Simulation summary

r2SCAN predicts that the bcc Ta(110) / C54 TiSi2(001) junction (listed from the bottom up, matched at 10:4 surface cells, strained by up to 0.9%, each crystal's close-packed rows turned from the last one's by 4°, with a the shortest axis and c the longest) (remark: an idealized interface) has a net charge per unit area of the bottom Ta from Bader analysis of 2.3 e/nm² and a net Bader charge per area of the upper TiSi2 of -2.3 e/nm².

ωB97M-V/C-PCM//B3LYP-D4 predicts that the aqueous cleavage of the Si-O bond of SiF3-OSi(OH)3 (a cluster model of SiO2) by water (helped by H3PO4) (3 further explicit waters, etchant at 1 mol/L, an alternative to the lowest path found, associative path) (remark: this method missed its lab check; rough, as a constrained structure stands in for a saddle) has an activation free energy at 25 °C (largest rise from the reactants or any earlier minimum) of 58.6 kJ mol⁻¹.

r²SCAN on r²SCAN+rVV10 geometries predicts that a Re atom (bonded to 3 O and C) of gaseous methyltrioxorhenium (ReO3Me) (free gas-phase molecule) has an atoms-in-molecules (AIM) charge on Re in the ground state of 2.36 e and a final-state partial charge on Re from Bader analysis, including the charge of the core hole of 1.96 e.

HSE06-D3(BJ)//r²SCAN+rVV10 predicts that the reaction Hf* + 4 F* + 3 Hhfac(g) → Hf vacancy + HfF(hfac)3(g) + 3 HF(g) at a top Hf atom (originally bonded to 6 F) on HfF4(100) (1.52 nm² cell) (remark: r2SCAN+rVV10 missed its lab check on which materials etch) has an overall reaction energy per removed atom of 2.77 eV.

LDA gives Mg/O co-substituted B1-Al0.67Sc0.33N (Mg on 4.17% of cation sites, O on 4.17% of anion sites) (relaxed lattice parameters and positions (zero stress), one Al30Sc16Mg2N46O2 SQS, no configurational averaging) (remark: not checked against measurements) a unit-cell edge length a of 4.185 Å.

BEEF-vdW on rev-vdW-DF2 geometries predicts that an ordered monolayer of the alcohol C8H18O (R-OH → RO* + ½ H2, R = octyl) on W(110) (clean surface) (areal density 4.04 nm⁻², 2-molecule supercell) (remark: not checked against measurements) has an energy change per molecule on reaction of the gas with the uncoated surface (negative if energy is released) of -1.74 eV and a substrate work function before coating of 5.05 eV.

PBE0-D3(BJ)//ωB97X-D3(BJ) gives the gas-phase ion-pair formation e⁻ + Co(MeCp)(CO)2 → Co(MeCp)(CO)⁻ + CO⁺ + e⁻ (remark: not checked against measurements; the double hybrid and the other functionals disagree) a reaction threshold energy from thermochemistry at 0 K of 14.60 eV.

r²SCAN-D4//ωB97X-D3(BJ) gives the reactant complex (RC) for the insertion reaction InF3 + SiCl2 → In(SiCl2F)F2 in the gas phase (S = 0) (remark: not checked against measurements) a ΔH_298 with respect to the isolated reactants of -161.1 kJ mol⁻¹.

PBE0-D3(BJ)//ωB97X-D3(BJ) gives the gas-phase dissociative ionization e⁻ + P(tBu)Cl2 → P(tBu)Cl⁺ + Cl + 2 e⁻ (remark: not checked against measurements) a reaction threshold energy from thermochemistry at 0 K of 11.21 eV.

r²SCAN+rVV10 gives a substrate-free ZrO2 film 5 cation layers thick, cut parallel to the (111) plane of the cubic Fm-3m crystal (with 2 adsorbed H2O per face in a 45 Å² surface unit cell) (remark: not checked against measurements) a ΔE_bulk of the parent phase relative to the m-phase (P21/c) of 138.1 meV per cation.

r²SCAN+rVV10 predicts that single W atom on freestanding pristine monolayer 1T-PtS2 (remark: not checked against measurements; assumes that the spin changes freely) has an out-of-plane migration barrier through the layer from the landing site of 1.94 eV.

r2SCAN predicts that tetragonal (P42/nmc) Hf0.5Zr0.5O2 with Sn on 6.25% of the cation sites and uncompensated vacancies on 1.56% of the O sites (stress-free, one quasi-random Hf15Zr15Sn2O63 cell) (remark: the same calculation in r2SCAN+rVV10 missed its lab check) has an E − E_Pca2_1 of 38.6 meV per formula unit.

ωB97M-V/SMD//B3LYP-D4 gives the aqueous cleavage of the Si-N bond of Si(NH2)3-NHSiH3 (a cluster model of silicon nitride) by water (helped by HF) (3 further explicit waters, etchant at 1 mol/L, associative path) (remark: this method missed its lab check) a relative electronic energy of the pre-reactive complex (separated reactants set to zero) of -68.6 kJ mol⁻¹, an electronic energy of the first saddle point (Si–O bond formation) measured from the separated reactants of -52.6 kJ mol⁻¹, a ΔEel (separated reactants → INT1 adduct) of -58.3 kJ mol⁻¹, a relative electronic energy of TS2 (2 H transfers, separated reactants as zero) of -54.3 kJ mol⁻¹, an electronic energy of the second intermediate (adduct) relative to the isolated reactants of -75.5 kJ mol⁻¹ and an electronic energy of TS3 (H transfer) relative to the separated reactants of -53.9 kJ mol⁻¹.

HSE06 (relaxed in HSE06) predicts that interstitial molecular O2 in amorphous gallium zinc oxide (Ga:Zn = 1:5) (void-adjacent site, q = 0 geometry: triplet O2, d(O–Zn) = 2.40 Å, no metal bond on the second O) (remark: a learned potential made the glass; not checked against measurements, and a related check on crystals missed; one site in one model) has an effective U parameter (correlation energy) of 0.40 eV.

scalar-relativistic LDA predicts that a neutral B atom interacting with a neutral Te atom in vacuum (most stable electronic state found, E = 0 for the dissociated atoms) (remark: not checked against measurements) has an interaction energy at a separation of 1.6 Å of -2.523 eV and an interaction energy at a separation of 1.8 Å of -4.775 eV.

r2SCAN gives the γ-line for a rigid shift of 1/2[1-10] on the (111) plane of BAs (F-43m, cubic) (shuffle set, normal strain of −3% (negative = compressive), energies as enthalpies at that constant normal stress) a magnitude of the slip displacement vector of 3.383 Å.

ωB97M-V//ωB97X-D3(BJ) gives the gas-phase dissociative ionization e⁻ + 4-FC6H4NH2 → C6H4F⁺ (SMILES Fc1cc[c]cc1) + NH2 + 2 e⁻ (parent molecule: 4-fluoroaniline) a reaction threshold energy from thermochemistry at 0 K of 12.90 eV.

rev-vdW-DF2 gives the transition state for Si diffusion into Al/Ni-terminated NiAl(110) (1.4 Si atoms/nm², between its most stable site on the surface and that 2.15 to 4.3 Å deep) a greatest distance moved by a host atom of 0.97 Å and a deformation energy E_def of the host lattice of 4.27 eV.

LDA gives a rutile (100) TiO2/SnO2 SL (2 and 2 cation planes in turn, stress-free, space group Pc, the ideal rutile cell's axes, single domain at 0 K and fixed strain) (remark: the same calculation in r2SCAN+rVV10 missed its lab check; the cell is polar, so this may be a frozen ferroelectric's response; undoped rutile TiO2 comes out much too soft) an average total (electronic + ionic) dielectric constant of 37.4, a static εr normal to the layers of 21.2, a total (electronic + ionic) dielectric constant along a of 21.2, a static permittivity εb of 32.4 and a static dielectric tensor component εcc of 58.7.

B2GP-PLYP-D3(BJ)//ωB97X-D3(BJ) predicts that the gas-phase dissociation RuO2(OH) → RuO(OH) + O (remark: not checked against measurements; a ground state's spin is unsure) has an energy required to break the bond at T = 0 K of 5.07 eV.

DLPNO-CCSD(T)/CBS//B3LYP-D4 plus ωB97M-V/SMD solvation gives the aqueous cleavage of the Si-H bond of SiF3-H by OH⁻ (3 further explicit waters, etchant at 1 mol/L, associative path) (remark: this method missed its lab check) a ΔG(separated reactants → reactant complex) at 25 °C of 33.6 kJ mol⁻¹, a ΔG of the adduct intermediate with respect to the separate reactants at 25 °C of -69.2 kJ mol⁻¹, a Gibbs energy of the second transition state relative to the separated reactants (Si-O forms, Si-H breaks and 3 H transfers, 25 °C) of 40.9 kJ/mol and a ΔGPC relative to isolated reactants (T = 25 °C) of -162.1 kJ mol⁻¹.

r2SCAN predicts that the Zr vacancy in HfZrO4 (Pc, monoclinic) (ordered alloy, lowest-energy configuration for each charge state) (remark: not checked against measurements) has a (2−/4−) defect level above the top of the valence band of 1.09 eV, a pressure coefficient of the energy separation from the VBM up to the (-2/-4) level of 14 meV/GPa and a pressure coefficient of EC − ε(-2/-4) of -1 meV/GPa.

r2SCAN predicts that an O atom (bonded to 2 In and 2 Ga; 3.18 Å from the defect) at an O vacancy (charge 0; the missing O was bonded to 2 In and 1 Ga; nearest metals Ga at 1.1 Å, In at 2.0 Å, In at 3.0 Å, Zn at 3.2 Å and In at 3.6 Å) in a-InGaZnO4 obtained at a quenching rate of 270 K ps⁻¹ (remark: such values missed their lab check; a learned potential made the glass; includes a lasting rearrangement of the glass) has a ¹⁷O C_Q of 3.30 MHz and a ηQ of 0.57.

r²SCAN+rVV10 predicts that (1,3-cyclohexadiene)(p-cymene)ruthenium adsorbed on a full inhibitor layer of butanethiol (bound by BuSH → C4H9S* + ½ H2; 5.7 per nm²) on bare (0001) face of ruthenium (simulation cell cross-section 1.57 nm²) has a nearest-neighbor distance from the molecule's C to inhibitor H of 2.61 Å, a z(Ru, precursor) − z(top heavy atom, undisturbed layer) of 3.8 Å and a net QTAIM (Bader) charge of the adsorbed species of 0.01 e.